1. CoNi3Si4 (space group R3), +1% biaxial strain in the (11-20) plane: DFT (r2SCAN) density of states within about 0.2 eV of the Fermi level 0.247 states/eV per atom, energy relative to the unstrained cell 2.312 meV/atom, mean in-plane stress, positive in tension 3.276 GPa
2. trigonal Ta2SnS4Te2 (space group No. 156): rev-vdW-DF2 density of states within about 0.2 eV of the Fermi level 0.691 states/eV per atom
3. tetragonal NiCu6Zn (space group No. 123), +1.5% biaxial strain in the (001) plane: optPBE-vdW density of states within about 0.2 eV of the Fermi level 0.361 states/eV per atom, energy relative to the unstrained cell 1.407 meV/atom, mean in-plane stress, positive in tension 1.423 GPa
4. FeRuPt4Ni4 (space group P4mm): r2SCAN+rVV10 density of states within about 0.2 eV of the Fermi level 0.945 states/eV per atom, spin polarisation near the Fermi level -38.88 %, largest spin moment on one atom 3.176 μB
5. TiInCl6 (space group R-3): DFT-LDA density of states within about 0.2 eV of the Fermi level 0.327 states/eV per atom, shear modulus (Hill average) 23.65 GPa, Young's modulus (Hill average) 59.30 GPa, elastic constant C11 67.55 GPa, elastic constant C12 19.63 GPa, elastic constant C13 28.93 GPa
6. monoclinic TiPt2Se4Te2 (space group No. 8), on the lattice of ZrPt2Se4Te2: vdW-DF-C09 density of states within about 0.2 eV of the Fermi level 0.260 states/eV per atom
7. orthorhombic BaIr2Sn5 (space group No. 71): DFT-LDA density of states within about 0.2 eV of the Fermi level 0.412 states/eV per atom
8. tetragonal TiAu2 (space group No. 139), +0.75% biaxial strain in the (110) plane: DFT (r2SCAN) density of states within about 0.2 eV of the Fermi level 0.460 states/eV per atom, mean Fermi velocity 3.354 10⁵ m/s, spin polarisation near the Fermi level 44.65 %, largest spin moment on one atom 0.463 μB, energy relative to the unstrained cell 1.822 meV/atom, mean in-plane stress, positive in tension 2.423 GPa
9. potarite (PdHg) (space group P4/mmm), +1.5% shear strain between [100] and [001]: DFT (PBEsol) density of states within about 0.2 eV of the Fermi level 0.267 states/eV per atom, mean Fermi velocity 10.02 10⁵ m/s, energy relative to the unstrained cell 0.960 meV/atom, shear stress 1.131 GPa
10. trigonal AuNi2InSn4 (space group No. 164), +0.5% biaxial strain in the (11-20) plane: r2SCAN+SOC density of states within about 0.2 eV of the Fermi level 0.405 states/eV per atom
11. trigonal Pt3TeSSe4 (space group No. 156): HSE06+D3(BJ) density of states within about 0.2 eV of the Fermi level 0.115 states/eV per atom
12. monoclinic CuTiS3 (space group No. 11): vdW-DF-C09 density of states within about 0.2 eV of the Fermi level 0.348 states/eV per atom
13. tetragonal Ba2Pt3CuSn4 (space group No. 115), at 0.5 GPa: DFT (r2SCAN) density of states within about 0.2 eV of the Fermi level 0.472 states/eV per atom
14. orthorhombic Co2InAg3Cu4 (space group No. 38): WC density of states within about 0.2 eV of the Fermi level 0.787 states/eV per atom, spin polarisation near the Fermi level -56.15 %, largest spin moment on one atom 1.566 μB
15. CaLaMg (space group I4mm): DFT (r2SCAN) density of states within about 0.2 eV of the Fermi level 1.099 states/eV per atom, mean Fermi velocity 2.556 10⁵ m/s
16. tetragonal Ta5Se4 (space group No. 87): DFT (PBEsol) density of states within about 0.2 eV of the Fermi level 0.478 states/eV per atom